Computed values

| Formula | Symmetry | System | Theory | Remark | Result | experimental value |
|---|---|---|---|---|---|---|
| CoInS2 | R-3m | - | HSE06 | - | density of states within about 0.2 eV of the Fermi level 0.220 states/eV per atom; mean Fermi velocity 5.168 10⁵ m/s | - |
| L12 Ni3Fe | Pm-3m | +3% biaxial strain in the (111) plane | EAM (force field) | - | energy relative to the unstrained cell 29.57 meV/atom; mean in-plane stress, positive in tension 12.66 GPa | - |
| MnHgF6 | C2/m | - | rev-vdW-DF2 | - | largest spin moment on one atom 2.700 μB | - |
| BiSrO3 | P21/c | - | r2SCAN-L | - | median energy of the optical transitions 3.265 eV | - |
| SnZnMn6 | Pm | at 2 GPa | HSE06 | doubtful: the cells may be in different spin or electronic states, so their differences needn't come from the stated change | density of states within about 0.2 eV of the Fermi level 0.353 states/eV per atom; spin polarisation near the Fermi level 8.59 %; largest spin moment on one atom 3.861 μB | - |
| Al4CuCo5 | P4/mmm | at 2.5 GPa | rVV10 | - | net magnetic moment 0.07 μB/atom | - |
| TiCu3 | Pmmn | - | r2SCAN | - | density of states within about 0.4 eV of the Fermi level 0.562 states/eV per atom | - |
| Ti4O5 | I4/m | +2% biaxial strain in the (100) plane | PBEsol+DMFT | - | largest lasting moment of a d shell in the paramagnet 0.225 μB; largest instantaneous moment of a d shell 1.447 μB; mass enhancement of the quasiparticles 1.378 | - |
| Al5P4As | R-3m | - | rVV10 | - | density of states within about 0.2 eV of the Fermi level 0.321 states/eV per atom | - |
| wurtz-kesterite ZnCu2SiS4 | - | - | PBEsol | - | mean electron effective mass 0.20 m_e | - |
| RhMoNb6 | Pmmm | - | MACE-MPA-0 (machine-learned potential) | - | bulk modulus 226 GPa | - |
| Ag5Au4 | I4/mmm | - | SevenNet-0 (machine-learned potential) | - | shear modulus (Hill average) 12.77 GPa; Young's modulus (Hill average) 36.84 GPa; elastic constant C11 125.3 GPa; elastic constant C12 96.20 GPa; elastic constant C13 100.9 GPa; elastic constant C33 124.0 GPa | - |
| Pt2ZrSc3 | P4/mmm | - | HSE06 | - | density of states within about 0.2 eV of the Fermi level 0.653 states/eV per atom | - |
| RbCdCO3H | P-6m2 | on the lattice of KCdCO3H | HSE06@PBE | - | computed smallest direct gap 3.002 eV | - |
| L21 Co2MnGe | - | -1.6% biaxial strain in the (001) plane | PBEsol | - | density of states within about 0.2 eV of the Fermi level 0.320 states/eV per atom; mean Fermi velocity 5.004 10⁵ m/s; spin polarisation near the Fermi level 92.42 %; largest spin moment on one atom 2.980 μB; energy relative to the unstrained cell 4.947 meV/atom; mean in-plane stress, positive in tension -4.295 GPa | unstrained Co2MnGe (Fm-3m): ordered moment 3.61 μB (for Mn, spin moment, neutron scattering) |
| NiCu3Ru2W2 | Cmmm | - | r2SCAN+rVV10 | doubtful: it includes the strain energy of another functional's geometry | energy relative to the Fmmm order -3.462 meV/atom | - |